{"formula": "low-cristobalite SiO₂ (101) facet terminated by single silanols at 4.9/nm²", "case": "O atom (in H3O3Si; bonded to 2 O) of the adsorbed product of the step O-SiH3* + O3 → O-SiH2(OOOH)* (earlier: SiH3(NiPr2) binds at O-H and loses NiPr2 as HNiPr2), coverage 0.61 per nm²", "xc": "PBEsol ΔSCF on r²SCAN+rVV10 geometries", "remark": "its lab check passed, but had no case like this; the product may have lower forms; less sure, as electrons probably drifted into a level that the hole pulls down", "core-level O 1s binding energy (from the vacuum level of the adsorbate-free surface, calibrated to one measured line) [eV]": 541.06, "core-level O 1s binding-energy shift (relative to the substrate's own line) [eV]": 3.12}
{"formula": "amorphous InGaZnO₄ with a surface OH density of 6.9 nm⁻²", "case": "surface O atom (bonded to 2 H and In; donating an H bond to Cl, donating an H bond to O; 0.2 Å above the adsorbate-free surface's top heavy atom) beside intact adsorbed BCl3, coverage 0.86 per nm²", "xc": "r²SCAN ΔSCF on r²SCAN+rVV10 geometries", "remark": "its lab check passed, but had no case like this; one small patch, and a learned potential made the glass; the surface is metastable, as it has a lower form; a bond of the surface opens", "core-level O 1s binding energy (from the vacuum level of the adsorbate-free surface, calibrated to one measured line) [eV]": 538.51, "core-level O 1s binding-energy shift (relative to the substrate's own line) [eV]": 3.97, "initial-state part of the O 1s shift (relative to the substrate's own line) [eV]": 2.11, "final-state (screening) part of the O 1s shift (relative to the substrate's own line) [eV]": 1.86}
{"formula": "(111)-oriented silicon with its outermost atoms capped 1:1 by CH₃", "case": "O atom (in H2O, which has no bond to the surface; bonded to 2 H) of reacted H2O2 (split into H2O (with no bond to the surface) and O (on Si)), coverage 0.87 per nm²", "xc": "r²SCAN ΔSCF on r²SCAN+rVV10 geometries", "remark": "other products may be lower; less sure, as electrons probably drifted into a level that the hole pulls down", "core-level O 1s binding energy (from the vacuum level of the adsorbate-free surface, calibrated to one measured line) [eV]": 537.98}
{"formula": "clean m-ZrO₂(1̄11)", "case": "surface O atom (bonded to 2 Zr, and to Si of the adsorbate; 0.1 Å above the adsorbate-free surface's top heavy atom) beside reacted Si2H6 (split into SiH3 (on O) and SiH3 (on Zr)), coverage 0.75 per nm²", "xc": "HSE06 ΔSCF on r²SCAN+rVV10 geometries", "remark": "its lab check passed, but had no case like this; other products may be lower", "core-level O 1s binding energy (from the vacuum level of the adsorbate-free surface, calibrated to one measured line) [eV]": 535.99, "core-level O 1s binding-energy shift (relative to the substrate's own line) [eV]": 0.81}
{"formula": "NiSi(010) (clean surface, Pnma indexing, b = shortest axis)", "case": "O atom (bonded to Ru, and to Ni of the surface) of intact adsorbed RuO4, coverage 0.89 per nm²", "xc": "RPBE ΔSCF on r²SCAN+rVV10 geometries", "remark": "its lab check passed, but had no case like this; the thin slab distorts; the surface is metastable, as it has a lower form; partly dissociated, with a bond stretched by over 18%; at best metastable, as a reacted form is lower", "core-level O 1s binding energy (from the Fermi level, calibrated to one measured line) [eV]": 529.24}
{"formula": "hydroxylated monoclinic HfO2(001), with 7.6 bridging OH per nm²", "case": "surface O atom (bonded to 2 Hf, and to Mo of the adsorbate; 0.2 Å below the adsorbate-free surface's top heavy atom) beside the adsorbed product of the step O-H* + MoO2Cl2 → O-MoO2Cl* + HCl, coverage 0.95 per nm²", "xc": "PBEsol ΔSCF on r²SCAN+rVV10 geometries", "remark": "its lab check passed, but had no case like this; the product may have lower forms", "core-level O 1s binding energy (from the vacuum level of the adsorbate-free surface, calibrated to one measured line) [eV]": 535.95, "core-level O 1s binding-energy shift (relative to the substrate's own line) [eV]": 0.55}
{"formula": "Mo(110)/a-Al₂O₃/Mo(110) (+6.2 O/nm²)", "case": "mean line of the regular O atoms 3 to 5.5 Å from the metal in the amorphous Al2O3 in a stack", "xc": "LAK ΔSCF on r²SCAN geometries", "remark": "one small model of the interface; the stack has a lower, rebuilt form; the oxide's binding energies are probably too high", "core-level O 1s binding energy (from the Fermi level, calibrated to one measured line) [eV]": 531.96}
{"formula": "amorphous HfO2 between TiN(001) electrodes", "case": "O atom (bonded to 4 Hf at 2.16 to 2.37 Å; 4.4 Å into the amorphous HfO2 from the electrode's outer plane) in a stack", "xc": "r²SCAN ΔSCF", "remark": "atoms' shifts narrowly missed their lab check; one small model of the interface; the stack has a lower, rebuilt form; the oxide's binding energies are probably too high", "core-level O 1s binding energy (from the Fermi level, calibrated to one measured line) [eV]": 531.77}
{"formula": "hydroxylated α-Al₂O₃(11̄02) surface with 4.1 terminal and 4.1 bridging OH groups per nm²", "xc": "PBEsol ΔSCF on r²SCAN+rVV10 geometries", "core-level O 1s binding energy (interior line, about 6 Å deep, from the vacuum level, calibrated to one measured line) [eV]": 535.87}
{"formula": "bare Co(0001)", "case": "O atom (bonded to C, and to 3 Co of the surface; accepting an H bond from O) of intact adsorbed acetylacetone (enol), coverage 1.19 per nm²", "xc": "RPBE ΔSCF on r²SCAN+rVV10 geometries", "remark": "its lab check passed, but had no case like this", "core-level O 1s binding energy (from the Fermi level, calibrated to one measured line) [eV]": 531.28}
{"formula": "TiN(111), with a full layer of O in the places of the next N, and H on one O in three", "case": "surface O atom (bonded to 2 H; accepting an H bond from O, donating 2 H bonds to O; 2.1 Å above the adsorbate-free surface's top heavy atom) beside reacted OH (split into O (on Ti) and H2O (with OH from the slab, with no bond to the surface)), coverage 1.08 per nm²", "xc": "r²SCAN ΔSCF on r²SCAN+rVV10 geometries", "remark": "its lab check passed, but had no case like this; an idealized termination; other products may be lower", "core-level O 1s binding energy (from the Fermi level, calibrated to one measured line) [eV]": 533.66}
{"formula": "(110) surface of molybdenum with a 2×1 superstructure of oxygen in threefold hollows at half-monolayer coverage", "case": "O atom (in CH3O3S; bonded to S, and to Mo of the surface) of reacted MeSO3H (split into CH3O3S (on Mo) and H (on O)), coverage 0.89 per nm²", "xc": "PBEsol ΔSCF on r²SCAN+rVV10 geometries", "remark": "its lab check passed, but had no case like this; other products may be lower", "core-level O 1s binding energy (from the Fermi level, calibrated to one measured line) [eV]": 532.48}
{"formula": "bare Cu(111) surface", "case": "O atom (in CO; bonded to C) of reacted Fe(CO)5 (split into C4FeO4 (on Cu) and CO (on Cu)), coverage 1.14 per nm²", "xc": "r²SCAN ΔSCF on r²SCAN+rVV10 geometries", "remark": "its lab check passed, but had no case like this; other products may be lower", "core-level O 1s binding energy (from the Fermi level, calibrated to one measured line) [eV]": 531.38}
{"formula": "gaseous tetrafluorooxotungsten (WOF4)", "case": "O atom (bonded to W), isolated molecule", "xc": "RPBE ΔSCF on r²SCAN+rVV10 geometries", "remark": "its lab check passed, but lacked some of these elements", "core-level O 1s binding energy (from the vacuum level, calibrated to one measured line) [eV]": 539.42, "core-level O 1s binding-energy shift (relative to O bonded to 2 H in gaseous H2O) [eV]": -0.48}
{"formula": "clean wurtzite ZnO(101̄0)", "case": "surface O atom (bonded to 3 Zn; level with the surface's top heavy atom; one of 8 alike)", "xc": "r²SCAN ΔSCF on r²SCAN+rVV10 geometries", "core-level O 1s binding energy (from the vacuum level, calibrated to one measured line) [eV]": 534.74, "core-level O 1s binding-energy shift (relative to the substrate's own line) [eV]": -0.73, "initial-state part of the O 1s shift (relative to the substrate's own line) [eV]": -0.90, "final-state (screening) part of the O 1s shift (relative to the substrate's own line) [eV]": 0.17}
{"formula": "bare Rh(111) surface", "case": "O atom (bonded to C; one of 2 alike) of intact adsorbed CoCp(CO)2, coverage 1.01 per nm²", "xc": "r²SCAN ΔSCF on r²SCAN+rVV10 geometries", "remark": "its lab check passed, but had no case like this; at best metastable, as a reacted form is lower", "core-level O 1s binding energy (from the Fermi level, calibrated to one measured line) [eV]": 531.14}
{"formula": "Ir(111), with a quarter layer of O in fcc hollows (2×2)", "case": "surface O atom (bonded to Ir, and to Si of the adsorbate; 0.9 Å above the adsorbate-free surface's top heavy atom) beside reacted SiH(NMe2)3 (rearranged), coverage 0.98 per nm²", "xc": "RPBE ΔSCF on r²SCAN+rVV10 geometries", "remark": "its lab check passed, but had no case like this; other products may be lower", "core-level O 1s binding energy (from the Fermi level, calibrated to one measured line) [eV]": 530.23}
{"formula": "Ru(0001)-p(2×2)-O (θ = 1/4, hcp sites)", "case": "O atom (bonded to H and C, and to Ru of the surface; donating an H bond to O) of intact adsorbed MeOH, coverage 0.99 per nm²", "xc": "r²SCAN ΔSCF on r²SCAN+rVV10 geometries", "core-level O 1s binding energy (from the Fermi level, calibrated to one measured line) [eV]": 533.25}
{"formula": "bare, unpassivated (100) MgO", "case": "surface O atom (bonded to 5 Mg; 2.1 Å below the adsorbate-free surface's top heavy atom) beside reacted F2 (split into 2 × F (on Mg)), coverage 0.71 per nm²", "xc": "HSE06 ΔSCF on r²SCAN+rVV10 geometries", "remark": "its lab check passed, but had no case like this; other products may be lower", "core-level O 1s binding energy (from the vacuum level of the adsorbate-free surface, calibrated to one measured line) [eV]": 533.33, "core-level O 1s binding-energy shift (relative to the substrate's own line) [eV]": -0.36}
{"formula": "gaseous pentamethoxotantalum (Ta(OMe)5)", "case": "O atom (bonded to C and Ta; one of 5 alike), isolated molecule", "xc": "PBEsol ΔSCF on r²SCAN+rVV10 geometries", "remark": "its lab check passed, but lacked some of these elements", "core-level O 1s binding energy (from the vacuum level, calibrated to one measured line) [eV]": 537.10, "core-level O 1s binding-energy shift (relative to O bonded to 2 H in gaseous H2O) [eV]": -2.80}